DFT results

Q: What does r²SCAN+rVV10 give for tetragonal AgInSe2(101) deposited on tetragonal SnO2(110)?
A: The work of separation is 1.03 J/m², the shortest distance across is 2.20 Å and the interface dipole is -0.271 eV.

Task: estimate the r²SCAN+rVV10 result for rhombohedral Th3N4(0001) deposited on cubic SrTiO3(100).
Answer: work of separation 1.40 J/m², shortest distance across 1.87 Å and interface dipole -0.586 eV

Task: estimate the r²SCAN+rVV10 result for fcc Cu(110) deposited on trigonal La2O2Se(0001) (remark: this method failed a lab check: work of separation).
Answer: work of separation 1.44 J/m²

Q: What does r²SCAN+rVV10 give for hexagonal perovskite Ba5Ta4O15(0001) deposited on hexagonal ZnO(11-20)?
A: The work of separation is 0.888 J/m², the shortest distance across is 2.01 Å and the interface dipole is -2.00 eV.

Q: What does r²SCAN+rVV10 give for Fm-3m Ag(100) on Pm-3m RbMnF3(100)?
A: The shortest distance across is 2.57 Å and the interface dipole is 0.464 eV.

Q: What does r²SCAN+rVV10 with HSE06 band edges give for Fm-3m Ag(110) on P3121 AlPO4(10-10), fit 2 (remark: this method failed a lab check: a barrier's change between two metals on one substrate)?
A: The electron barrier is 0.852 eV and the hole barrier is 6.99 eV.

Task: estimate the r²SCAN+rVV10 with HSE06 band edges result for an olivine-type Ca2GeO4(101)/hexagonal CdS(10-10) junction.
Answer: valence offset (film less substrate) -1.50 eV and conduction offset (film less substrate) 1.76 eV

Task: estimate the r²SCAN+rVV10 result for hexagonal Ti(0001) deposited on cubic HfRu(111), coincidence cell 3.
Answer: work of separation 5.00 J/m², shortest distance across 2.28 Å and contact potential 0.319 eV

Q: What does r²SCAN+rVV10 with HSE06 band edges give for a cubic Mg2Sn(110)/tetragonal K2MgH4(001) junction, coincidence cell 2?
A: The valence offset (film less substrate) is 2.28 eV and the conduction offset (film less substrate) is -2.28 eV.

Q: What does r²SCAN+rVV10 give for body-centered tetragonal In(101) deposited on trigonal HfTe2(0001), coincidence cell 2?
A: The work of separation is 0.485 J/m², the shortest distance across is 3.33 Å and the contact potential is -0.926 eV.

Q: What does r²SCAN+rVV10 with HSE06 band edges give for I-42d AgInS2(110) on F-43m InSb(110)?
A: The valence offset (film less substrate) is -1.23 eV and the conduction offset (film less substrate) is 0.00208 eV.

Q: What does r²SCAN+rVV10 with HSE06 band edges give for Pmn21 Ag3PS4(110) on P63mc GaN(10-10)?
A: The valence offset (film less substrate) is 0.675 eV and the conduction offset (film less substrate) is -0.228 eV.

Task: estimate the r²SCAN+rVV10 with HSE06 band edges result for a PbI2/phosphorene van der Waals heterostructure (remark: this method failed a lab check: barrier for holes).
Answer: hole barrier from the lower sheet into the upper 1.41 eV

Q: What does r²SCAN+rVV10 with HSE06 band edges give for Pnma YFeO3(001) on Pnma LaGaO3(100)?
A: The valence offset (film less substrate) is 1.13 eV and the conduction offset (film less substrate) is -0.748 eV.

Task: estimate the r²SCAN+rVV10 with HSE06 band edges result for a MoSe2/GaGeTe van der Waals heterostructure.
Answer: electron barrier from the lower sheet into the upper -0.0427 eV

Task: estimate the r²SCAN+rVV10 result for tetragonal FePt(101) deposited on MAX-phase Ti2GaN(0001).
Answer: work of separation 5.14 J/m², shortest distance across 2.50 Å and contact potential -0.0695 eV

Q: What does HSE06 + spin-orbit coupling give for GaAs0.875P0.125/In0.125Al0.75Ga0.125P0.8125Sb0.1875 on GaAs0.5P0.5(001)?
A: The electron barrier from the first layer into the second is -0.352 eV, the hole barrier from the first layer into the second is 0.364 eV, the calculated first layer's gap is 1.54 eV and the calculated second layer's gap is 1.55 eV.

Task: estimate the r²SCAN+rVV10 with HSE06 band edges result for a cubic NaBr(100)/rhombohedral GaF3(10-14) junction.
Answer: valence offset (film less substrate) 4.47 eV and conduction offset (film less substrate) 2.05 eV

Task: estimate the r²SCAN with HSE06 band edges result for Ir3Ca on amorphous HfO2 (remark: a learned potential made the glass; doubtful).
Answer: hole barrier 4.37 eV

Task: estimate the r²SCAN+rVV10 result for R-3m B13C2(0001) on Pmc21 InGaN2(010) [wurtzite (10-10)] (remark: this method failed a lab check: work of separation).
Answer: work of separation 3.44 J/m²

Task: estimate the r²SCAN+rVV10 with HSE06 band edges result for a cubic TiN(100)/tetragonal HgCdTe2(001) [zincblende (100)] Schottky contact (remark: this method failed a lab check: a barrier's change between two metals on one substrate).
Answer: electron barrier -0.442 eV and hole barrier 0.874 eV

Task: estimate the r2SCAN result for MoFeP (space group Pnma) (remark: the magnetic order is undecided).
Answer: largest atomic moment 0.44 μB, magnetisation 0.00 T, size of the spin polarisation at Fermi level 0.00 % and lead of parallel spins over the best other order -4 meV per magnetic atom

Task: estimate the r²SCAN+rVV10 with HSE06 band edges result for the 1L GaTe/TaC(100) interface (remark: this method failed a lab check: a barrier's change between two contacts, against spectra).
Answer: electron barrier 0.324 eV and hole barrier 1.80 eV

Q: What does r²SCAN+rVV10 with HSE06 band edges give for a cubic CaS(100)/tetragonal Sr3Ti2O7(001) junction?
A: The valence offset (film less substrate) is 1.49 eV and the conduction offset (film less substrate) is 1.43 eV.